Calculated properties

We ran PET-MAD-S 1.6 (machine-learned potential) on Sc4GaAl3N8 (space group R3m) and found that its lowest optical phonon at the zone centre (negative if imaginary) is 83.29 cm⁻¹, its mean lattice thermal conductivity at 300 K is 8.261 W/(m K), its lattice thermal conductivity across the c axis at 300 K is 8.925 W/(m K), its lattice thermal conductivity along the c axis at 300 K is 6.935 W/(m K) and its mean lattice thermal conductivity at 300 K with a single isotope of each element is 8.272 W/(m K).
We ran SevenNet-l3i5+D3(BJ) (machine-learned potential) on Ba2ZnO2ClBr (space group I4mm) and found that its bulk modulus is 49 GPa.
We ran DFT (PBEsol) on In4AlBi3Sb2 (space group #5) and found that its calculated band gap is 0.00 eV.
We ran PBE0 on InGaAl2N4 (space group #160) ((0001)-plane biaxial strain: -2.4%) and found that its calculated smallest direct gap is 2.777 eV.